At the r2SCAN meta-GGA level, a 2D slab of HfSeTe (bilayer, one layer rotated by 180°, Te directly above Te) (remark: doubtful) shows a WF of 4.81 eV. According to rVV10, a 2D slab of In₂Te₃ (bilayer, one layer rotated by 180°, Te directly above Te) has a WF of 5.38 eV. At the DFT (PBE) level, a 2D slab of C (bilayer, parallel stacking, C above a hollow site) (remark: doubtful) shows a WF of 4.29 eV. At the DFT-LDA level, a 2D slab of ZrTe₂ shows a WF of 5.13 eV. At the DFT-LDA level, a 2D slab of HfSTe (remark: doubtful) shows a WF of 5.00 eV. At the PBE+D3(BJ) level, a 2D slab of Cd₂AsBr (2L, parallel orientation, Cd eclipsing Cd) (remark: doubtful) shows a WF of 4.53 eV. At the DFT-LDA level, a 2D slab of VTe₂ (bilayer, 180° twist, Te on top of V) shows a WF of 5.25 eV. At the r²SCAN+rVV10 level, a 2D slab of PtClBr (parallel-stacked bilayer, Br on top of Cl) (remark: doubtful) shows a WF of 5.35 eV. At the r2SCAN meta-GGA level, a 2D slab of TaSTe (bilayer, 180° twist, S on top of Te) (remark: doubtful) shows a WF of 4.20 eV. At the DFT-LDA level, a 2D slab of TaS₂ (bilayer, 180° twist, S above a hollow site) shows a WF of 6.27 eV. At the r2SCAN meta-GGA level, a 2D slab of Pt₃Se₄Te₂ (remark: doubtful) shows a WF of 5.29 eV. According to PBE+D3(BJ)+SOC, a sheet of GaCBr (two layers, parallel, Br over C) has a WF of 5.50 eV. At the r²SCAN+D3(BJ) level, a sheet of SnSTe (two layers, parallel, Te over Sn) (remark: doubtful) shows a WF of 5.76 eV. At the DFT-LDA level, a sheet of NbSSe (two layers, parallel, Se over S) (remark: doubtful) shows a WF of 6.07 eV. At the rev-vdW-DF2 level, a sheet of GeSb2Se4 (two layers, parallel, Se over a deeper Se) (remark: doubtful) shows a WF of 5.80 eV. At the r²SCAN+SOC level, a 2D slab of ScGe₂SbS₅ (bilayer, one layer rotated by 180°, S directly above S) (remark: doubtful) shows a WF of 6.51 eV. At the DFT (PBE) level, a 2D slab of SnSeTe (2L, parallel orientation, Te eclipsing Te) (remark: doubtful) shows a WF of 5.58 eV. At the rev-vdW-DF2 level, a 2D slab of GeBiSbS₄ (2L, parallel orientation, S eclipsing S) (remark: doubtful) shows a WF of 6.26 eV. According to PBE+D3(BJ), a sheet of Pt2STe (remark: doubtful) has a WF of 4.52 eV. At the PBE+D3(BJ) level, a 2D slab of GeSSe (bilayer, 180° twist, S on top of Se) (remark: doubtful) shows a WF of 5.51 eV. At the DFT-LDA level, a 2D slab of Cr₂S₂Se (bilayer, 0° twist, S over deeper-lying S) shows a WF of 5.22 eV. According to DFT-LDA, a 2D slab of NbS₂ (bilayer, 180° twist, S on top of Nb) has a WF of 5.62 eV. According to r²SCAN+D3(BJ), a 2D slab of Ti₂Te₂P has a WF of 5.01 eV. According to rSCAN, a 2D slab of CrPI (remark: doubtful) has a WF of 4.71 eV. According to DFT-LDA, a 2D slab of NbSe₂ (2L, parallel orientation, Se eclipsing Se) has a WF of 5.83 eV. According to DFT-LDA, a 2D slab of YCl (2L, parallel orientation, Cl eclipsing Cl) has a WF of 5.03 eV. According to DFT-LDA, a 2D slab of TaSe₂ has a WF of 5.64 eV.